DFT results

Compound & Space group & Case & Method & Remark & Result \\
\hline
Rh2Si & Pnma & interstitial N & DFT (PBEsol) & not checked against measurements & formation energy relative to that of N's most stable site (extreme Si-rich limit, where a native defect costs no energy) 0.48 eV \\
Al$_5$W & P6$_3$22, no. 182 & N$_\text{i}$–V$_\text{Al}$ center, vacancy on the 2b Al site, in a hole beside the vacant site & DFT (PBEsol) & not checked against measurements; probably only metastable against splitting into two defects & formation energy relative to that of N's most stable site (extreme Al-rich limit, where a native defect costs no energy) 2.30 eV; formation energy relative to that of N's most stable site (extreme W-rich limit, where a native defect costs no energy) 1.81 eV; formation energy relative to that of N's most stable site (chemical potentials midway between their two extremes) 2.06 eV \\